adsorbate-free cubic-phase TaN(100) with structural distortion, W atom (bonded to 4 N, and to N of the surface) of intact adsorbed W(NtBu)2(NMe2)2, at a coverage of 0.65/nm² by r²SCAN on r²SCAN+rVV10 geometries (remark: the thin slab distorts; the surface is metastable, as it has a lower form; at best metastable, as a reacted form is lower; a bond of the surface opens) => Bader effective charge of tungsten in the ground state 2.27 e, Bader charge of W with the core hole (hole charge included) 1.82 e, Bader electrons gained by the adsorbate upon core-hole creation (overestimates the charge transfer) 1.13
InP (indium(III) phosphide) (#216), Ge substituting for In at the In-core Lomer edge dislocation, Burgers vector 1/2⟨110⟩, line along ⟨110⟩, glide plane (001), core structure: 5/7 ring, one defect per 16.7 Å of line by r2SCAN (remark: the crystal between the cell's cores is strongly sheared) => shortest bond length of Ge at the dislocation core in the +1 charge state 2.30 angstrom, Löwdin atomic charge of Ge at the dislocation core (defect charge state +1) 0.35 e, lowest-energy site to core center distance (q = +1) 4.9 angstrom, excess Voronoi volume, in the undecorated dislocation core, of the lowest-energy site for defect charge +1 -9.2 %
β-Si3N4(0001) with 6.0 NH2/nm² and 6.0 NH/nm², band of the symmetric N-H stretch of hydrogen-bonded NH2 bonded to Si (one mode per cell) at the reacting site after the step N-H* + RuCp2 → N-Ru(C5H5)* + CpH, cell area 1.5 nm² by PBEsol (remark: the product may have lower forms) => average length of the stretching bonds 1.026 angstrom
Ru(0001), with a full layer of H in fcc hollows, P atom (bonded to 3 Cl, and to Ru of the surface) of intact adsorbed PCl3, coverage 0.99 per nm² by r²SCAN ΔSCF on r²SCAN+rVV10 geometries (remark: its lab check passed, but had no case like this) => E_B(P 2p3/2) (E_F = 0, calibrated to one experimental line) 132.43 eV
aqueous oxidation of the Si-H bond of Si(CH3)3-H (a cluster model of hydrogen-rich SiC or SiCO) by H2O2, etchant conc. 1 M, single-step oxidation, 3 added explicit H₂O by DLPNO-CCSD(T)/CBS//B3LYP-D4 plus ωB97M-V/SMD solvation (remark: this method missed its lab check; the change with temperature is unreliable; B3LYP-D4 and ωB97M-V disagree, so the saddle may be misplaced) => decadic logarithm of the Eyring–Polanyi rate per bond in s⁻¹ at 80 °C with etchant at 1 mol dm⁻³ -9.3
amorphous In-Ga-Zn oxide (In:Ga:Zn = 1:2:1), In atom (bonded to 6 O; to 5 O without the defect; 3.86 Å from the defect) at an O vacancy holding one H (charge +1; as H on metal; the missing O was bonded to 1 In and 2 Zn; nearest metals Zn at 1.9 Å, In at 1.9 Å, Zn at 1.9 Å, Ga at 3.5 Å and Ga at 3.7 Å) by r2SCAN (remark: such values missed their lab check, which had only other elements; a learned potential made the glass; includes a lasting rearrangement of the glass) => ¹¹⁵In C_Q 188 MHz, quadrupole asymmetry parameter η 0.34
abstraction reaction AlH(CH3)2 + O → AlH(CH2)(CH3) + OH in the gas phase by ωB97X-D3(BJ) => ΔS‡ for the triplet channel referenced to the isolated reactants (T = 298 K, p = 1 bar) -115.7 J/(mol K), vibrational zero-point energy of the triplet transition state relative to that of the isolated reactants -13.6 kJ mol⁻¹
subsurface interstitial F under the Al/Ru-terminated RuAl(110) surface, the most weakly bound atom of an adsorbed layer of 5.3 F atoms/nm² (4 per cell), with the others left on the surface, most stable site up to 2.15 Å deep by rev-vdW-DF2 (remark: this method missed its lab check on pure metals) => energy relative to adsorbed F 3.96 eV
Ge(100)-(2×1), with one OH and one H on each dimer, and every OH on the same side of the row, surface O atom (bonded to H and Ge, and to In of the adsorbate; 0.3 Å above the adsorbate-free surface's top heavy atom) beside reacted InMe3 (split into C2H6In (on O) and CH3 (on Ge)), coverage 0.78 per nm² by r²SCAN+rVV10 (remark: other products may be lower) => internuclear distance of the oxygen-hydrogen bond 0.96 angstrom, internuclear distance of the oxygen-germanium bond 1.89 angstrom, substrate–adsorbate bond distance d(O–In) 2.29 angstrom
the aqueous cleavage of the Si-O bond of Si(OH)3-OPO(OH)2 (a cluster model of phosphosilicate glass) by OH⁻ with N(CH3)4⁺, 3 further explicit waters, etchant at 1 mol/L, its parts already together, associative path by LC-ωPBE-D3(BJ)/SMD//B3LYP-D4 (remark: this method missed its lab check) => relative Gibbs energy of the pre-reactive complex (25 °C, separated reactants as zero) -99.3 kJ mol⁻¹, G(TS1) − G(separated reactants) for Si–O bond formation with H transfer at 25 °C -54.5 kJ mol⁻¹, Gibbs energy of the addition intermediate at 25 °C measured from the isolated reactants -60.9 kJ mol⁻¹, Gibbs free energy change ΔG on going from the separated reactants to the second TS (Si–O scission) at 25 °C -47.7 kJ mol⁻¹, product-complex free energy at 25 °C, referenced to the free reactants -96.2 kJ mol⁻¹
amorphous Ga-Zn oxide (Ga:Zn = 5:1), Zn atom (neighbours O at 1.90, 1.91 and 1.94 Å; nearest metal Ga at 3.04 Å; 4.52 Å from the defect) at an O vacancy with one H 2.9 Å away (charge 0; as H on metal; the missing O was bonded to 3 Ga; the metals nearest to the vacant site are Ga at 1.7 Å, Ga at 1.8 Å, Ga at 2.2 Å, Ga at 3.4 Å and Ga at 3.4 Å) by LAK on r²SCAN geometries (remark: not checked against measurements; a learned potential made the glass; the isotropic part lacks core polarization; this form is never the stable one in HSE06) => isotropic ⁶⁷Zn hyperfine coupling constant 13.3 MHz, ⁶⁷Zn HFC tensor principal value of least magnitude 12.1 MHz, ⁶⁷Zn hyperfine coupling A_yy (intermediate-magnitude principal value) 13.2 MHz, principal value of A(⁶⁷Zn) with the largest magnitude 14.8 MHz
interstitial O near the Al2O3/Al0.25Ga0.75N(0001) interface, 5.9 Å into the Al0.25Ga0.75N from interface 1, the Ga face, (0001), of Al0.25Ga0.75N against Al2O3, bonded to 1 Al + 3 Ga at charge +2, bonded to 1 Al + 2 Ga at charge -2 by HSE06 (remark: one site in one model; its depth differs with its charge; this method missed its lab check) => (0/-2) charge transition level above the VBM of Al0.25Ga0.75N 3.01 eV, thermodynamic transition level (0/-2), energy below the conduction band edge of Al0.25Ga0.75N 0.71 eV, 0/-2 CTL referenced to the VBM of amorphous Al2O3 3.21 eV, energy from the 0/-2 transition level up to the amorphous Al2O3 CBM 2.23 eV
Si(111)-(2×2) with adatoms and rest atoms and 3.9 HCl nm⁻² adsorbed on the initially clean surface, removal of one surface atom as SiCl4(g), 1.53 nm² surface cell by HSE06//r²SCAN+rVV10 (remark: not checked against measurements; a rebuilt layer, which a real surface needn't reach; an upper bound) => removal energy at the easiest site found, with any ligands taken from the surface 6.31 eV
monoclinic hafnia (#14), (W_Hf + H_i) complex, total magnetic moment 0 μB for q = +3 and 1 μB for q = +2 by r2SCAN (remark: the pair isn't bound at some charges; the host also self-traps holes; such values missed their lab check) => free-to-bound emission linewidth at 0 K (hole capture in charge state +2) 0.51 eV
CH3CH(CH3)NCCH2 adsorbed on Al/Cu-terminated η2-CuAl(001) (axes b < c < a) by optB88-vdW//rev-vdW-DF2 (remark: the same calculation in rev-vdW-DF2 missed its lab check on binding energies) => ΔG of adsorption at 200 °C and a pressure of 10 Pa, harmonic adsorbate model -1.35 eV, ΔG of adsorption at 300 °C and a pressure of 10 Pa, harmonic adsorbate model -1.04 eV, ΔG of adsorption at 400 °C and a pressure of 10 Pa, harmonic adsorbate model -0.73 eV
α-Al2O3 (R-3c), Zr on Al's site next to interstitial H, charge -2, spin 1, about C3 symmetry, nucleus: O with 3 Al at 1.79 to 1.88 Å and 1 Zr at 2.15 Å, 2.15 Å from the atom with the most spin, mean of 3 alike by r²SCAN on HSE06 geometries => ¹⁷O NQCC 2.61 MHz, integrated spin magnetization in the atom's Voronoi volume 0.097 electrons
ordered Hf0.5Zr0.5O2 (#7), (Sc_Hf + Si_Hf) complex, polar o-phase, Hf/Zr on alternating (001) planes, q = -1, defect point group C1 by PBEsol at r²SCAN's lattice (remark: the structure may be metastable in r2SCAN) => average Si–O bond length over 4 bonds to the defect Si 1.698 angstrom
non-crystalline Ga-Zn oxide of metal composition Ga:Zn = 2:1, Ga atom (with a share of the trapped electrons; neighbours O at 1.85, 1.92 and 1.97 Å; nearest metal Ga at 2.37 Å; 1.68 Å from the defect) at an O vacancy (charge 0; the missing O was bonded to 3 Ga; nearest metals Ga at 1.6 Å, Ga at 1.7 Å, Zn at 3.4 Å, Zn at 3.4 Å and Ga at 3.5 Å) by r2SCAN (remark: such values missed their lab check; a learned potential made the glass; includes a lasting rearrangement of the glass) => gallium-71 quadrupolar coupling C_Q -26.5 MHz, quadrupole asymmetry parameter η 0.06
SiF3-Ge(SiH3)3 + CH3C(O)OOH reaction in water (Si-Ge bond oxidation, cluster model of SiGe), multistep oxidation in 1 M etchant with 3 extra explicit solvent waters by r²SCAN-D4/SMD//B3LYP-D4 (remark: this method missed its lab check) => product-complex free energy at 25 °C, referenced to the free reactants -424.4 kJ mol⁻¹
gas-phase DEA to Sc(iPr)Cl2 giving ScCl2⁻ + the isopropyl radical by r²SCAN-D4//ωB97X-D3(BJ) (remark: not checked against measurements) => 0 K thermochemical threshold energy 1.18 eV
near-interfacial N_i defect in an a-Al2O3/a-InGa3Zn2O8 stack, 0.7 Å into the amorphous InGa3Zn2O8 from interface 2, bonded to 1 In + 2 O at charge +3, bonded to 1 Ga + 1 O + 2 Zn at charge -1 by TASK (remark: one site in one model; includes a wider rearrangement of the stack; the same calculation in HSE06 missed its lab check) => +2/+1 CTL referenced to the VBM of amorphous InGa3Zn2O8 1.10 eV, +1/0 CTL referenced to the VBM of amorphous InGa3Zn2O8 1.71 eV
GaAlSb2 (P-4m2), W on Ga's site, an ordered alloy by DD-RSH-CAM => zero-phonon line (ZPL) for hole capture at q = 0 0.59 eV, Franck-Condon shift d_FC for capture of a hole by a center of charge 0 0.15 eV, mean phonon energy ħω for hole capture at q = 0 21 meV, HR factor S, lower limit (h⁺ capture, charge state 0) 7.1, classical barrier height E_b for nonradiative h⁺ capture at q = 0 0.34 eV, emission maximum assuming radiative hole capture by a center of charge 0 0.44 eV
the reaction SiH3Cl* → SiH2Cl* + H* on Ni/Si-terminated NiSi(111) precovered with 8.6 CO per nm², 1.16 nm² cell by harmonic transition-state theory on RPBE//rev-vdW-DF2 (remark: the surface itself rearranges; the reactant is unbound in this method, so this means little) => log10 of the rate constant of the forward reaction in s⁻¹ at 200 °C -2.6, log10 of the rate constant of the forward reaction in s⁻¹ at 300 °C -0.2, log10 of the rate constant of the forward reaction in s⁻¹ at 400 °C 1.5
ZrB2 (zirconium diboride) (#191), cleavage fracture on (11-20) planes, AlB2-type phase, cut through a 1.58 Å interlayer gap, Zr and B atoms in the outermost plane of each half by r2SCAN => traction at a rigid opening displacement of 1.4 Å 22.2 GPa, traction at a rigid opening displacement of 1.9 Å 11.1 GPa, traction at a rigid opening displacement of 2.6 Å 4.68 GPa, traction at a rigid opening displacement of 3.6 Å 1.21 GPa
clean NiAl(110), C atom (bonded to 2 H, N and C) of intact adsorbed EtNH2, at a coverage of 1.08/nm² by r²SCAN ΔSCF on r²SCAN+rVV10 geometries (remark: not checked against measurements; the hole is probably overscreened in this small cell) => core-level C 1s binding-energy shift (relative to C bonded to 2 H, N and C in gaseous EtNH2, after adding the adsorbate-free surface's work function) -0.39 eV, final-state (screening) part of the C 1s shift (relative to C bonded to 2 H, N and C in gaseous EtNH2, after adding the adsorbate-free surface's work function) -2.20 eV
α-cristobalite SiO2(101) slab bearing 4.9 single silanols (≡Si-OH) per square nanometer of surface, band of the O-H stretch of OH bonded to Ta (one mode per cell) at the reacting site after the step Ta-O-H* + HfCl4 → Ta-O-HfCl3* + HCl (earlier: TaCl5 binds at O-H and loses Cl as HCl, then H2O replaces the grafted group's Cl with OH, releasing HCl (four times)), cell area 1.6 nm² by r²SCAN+rVV10 (remark: not checked against measurements; the product may have lower forms) => IR band intensity per simulation cell (electric field along the surface normal) 29 km/mol
substitutional Sc impurity at a lattice site 4.6 Å beneath the (100) surface of W by BEEF-vdW on rescaled rev-vdW-DF2 geometries (remark: the same calculation in rev-vdW-DF2 missed its lab check on pure metals) => E_f(Sc_W) with respect to solid Sc and W 0.68 eV
amorphous In-Zn oxide (In:Zn = 2:1), In atom (bonded to 6 O; 2.58 Å from the defect) at an O vacancy with one H 4.4 Å away (charge -1; as H on metal; the missing O was bonded to 2 In and 2 Zn; the metals nearest to the vacant site are In at 1.8 Å, In at 2.0 Å, Zn at 2.2 Å, Zn at 3.2 Å and In at 3.5 Å) by r2SCAN (remark: such values missed their lab check, which had only other elements; a learned potential made the glass; the structure isn't a minimum in HSE06; it may ionize in a larger cell; metals trap two of the electrons, and in HSE06 such forms are almost never as stable as charge +1) => ¹¹⁵In C_Q -124 MHz, quadrupole asymmetry parameter η 0.70
the reaction MoOCl* → MoO* + Cl* on Mo/Si-terminated tetragonal MoSi2(110) by rev-vdW-DF2 (remark: this method puts whole depositions too far uphill) => reaction energy relative to isolated adsorbed species, without coadsorbate interactions 1.26 eV
protolytic elimination of HCl from Nb(CH3)3Cl2 + HCOOH to form Nb(HCOO)(CH3)3Cl in the gas phase by transition-state theory with Eckart tunneling on ωB97M-V//ωB97X-D3(BJ) (remark: this method missed its lab check on rates) => decadic logarithm of the reaction rate constant in cm³ per molecule per second at 100 °C in the high-pressure limit -16.2, decadic logarithm of the reaction rate constant in cm³ per molecule per second at 200 °C in the high-pressure limit -15.9, decadic logarithm of the reaction rate constant in cm³ per molecule per second at 300 °C in the high-pressure limit -15.6, decadic logarithm of the reaction rate constant in cm³ per molecule per second at 400 °C in the high-pressure limit -15.5
pre-reaction complex of the gas-phase protolysis Ti(CH3)Cl3 + CH3CH(CH3)OH → Ti(CH3CH(CH3)O)Cl3 + CH4, spin-zero state by PW6B95-D3(BJ)//ωB97X-D3(BJ) (remark: not checked against measurements) => enthalpy relative to the separated reactants at 298 K -50.3 kJ mol⁻¹
cassiterite (stannic oxide), (Ga_Sn + V_O) complex, charge +2, spin 1/2, about Cs symmetry, nucleus: Sn with 6 O at 2.04 to 2.08 Å, 4.7 Å from the atom with the most spin by DD-PBE0 on HSE06 geometries => integrated spin magnetization in the atom's Voronoi volume 0.000 electrons